{"compound": "NaCuTe", "space_group": "#62", "method": "r2SCAN+rVV10", "magnetic moment [μ_B/atom]": 0.00}
{"compound": "Ti₂GeO₅", "space_group": "#74", "method": "r2SCAN+U+rVV10", "magnetic moment [μ_B/atom]": 0.00}